Q: What does r2SCAN meta-GGA give for interstitial B at the coincidence interface of tetragonal MoSi2(110) with β-Si3N4(0001) (one solute atom per 0.53 nm², matched at 3:1 surface cells, rotated by 29.9°, Si3N4 strained by 3.1% and 2.8%) (remark: not checked against measurements; an idealized interface, with no sites tried inside the Si3N4; the fracture surfaces are metastable; may not be fully relaxed)?
A: The E_seg^FS, interstitial solute from bulk MoSi₂ to the MoSi₂ fracture surface (negative = bound) is -1.28 eV.